DFT results

* AgBiBa₆N₂ in P6̄m2: PET-OMAD-S (machine-learned potential) (remark: doubtful: the cell and its end members may not have kept one structure) mixing enthalpy with respect to P63/mmc BiBa₃N and P63/mmc AgBa₃N 14.18 meV atom⁻¹